r²SCAN run on Rb2InGaAs2O (Cm), at 2 GPa finished: mean electron effective mass = 0.30 electron masses
MACE-MPA-0 (machine-learned potential) run on Sn1 Sr1 Zn1 (P-6m2) finished: formation energy = -0.50 eV per atom